First-principles data

crystal & method & remark & ideal work of separation [J/m2] \\
\hline
Pt$_3$Ge (101)/Xe (111) & r2SCAN+rVV10 & this method failed a lab check: work of separation & 0.277 \\